First-principles data

Ac2FeAlO6 (space group P4/mbm); r²SCAN+U; total magnetic moment per atom: 0.00 μB/atom